Computed values

thermal ALD of MoSi2 on Mo/Si-terminated tetragonal MoSi2(110) from Mo((CH3)3CN)2(N(CH3)2)2, then Si3H8, doses: 10 Pa for 2 s then 100 Pa for 10 s, with 5 s purges | a mean-field microkinetic model on optB88-vdW//rev-vdW-DF2 (worse than guessing on published processes) (remark: this model missed its lab check; growth from the precursor alone may be false; the model has no sink for the precursor's carbon, so any that stays limits growth; saturation is unsure, as dense layers rebuild the surface; no growth of MoSi2, with solid Si3N4 favoured; that may be false, as this functional puts deposition too far uphill) | net Mo deposition per ALD cycle at 100 °C: 0.00 atoms/nm² | net Si deposition per ALD cycle at 100 °C: 0.00 atoms/nm²
thermal ALD of Mo on Mo(321) from Mo(PhEt)2, then O2, doses: 10 Pa for 2 s then 100 Pa for 10 s, with 5 s purges, PhEt: ethylbenzene | a mean-field microkinetic model on RPBE//rev-vdW-DF2 (worse than guessing on published processes) (remark: this model missed its lab check; the growth of metal is probably false, as such processes give oxides; every site acts as a step edge in the model; the precursor already loosens a ligand as it lands; the model has no sink for the precursor's carbon, so any that stays limits growth; saturation is unsure, as dense layers rebuild the surface; unlimited, CVD-like growth from an endless supply of gas, with solid Mo2C favoured; the precursor alone deposits more if its residues can form a compound; the outcome rests on a by-product's vapour pressure, which is very unsure) | net Mo deposition per ALD cycle at 300 °C: 3300 atoms/nm²
Mo2N thermal ALD using MoI4 as the first precursor and NH3 as the second, on the Mo/N-terminated β-Mo2N(001) substrate, doses: 10 Pa for 2 s then 100 Pa for 10 s, with 5 s purges | a mean-field microkinetic model on r2SCAN+rVV10//rev-vdW-DF2 (worse than guessing on published processes) (remark: this model missed its lab check; the model lacks some of a nitride's states, so a lack of growth may be false; growth from the precursor alone may be false; saturation is unsure, as dense layers rebuild the surface; no growth of Mo2N; that may be false, as this functional puts deposition too far uphill) | net Mo deposition per ALD cycle at 100 °C: 0.00 atoms/nm² | net N deposition per ALD cycle at 100 °C: 0.00 atoms/nm² | net Mo deposition per ALD cycle at 200 °C: 0.00 atoms/nm² | net N deposition per ALD cycle at 200 °C: 0.00 atoms/nm²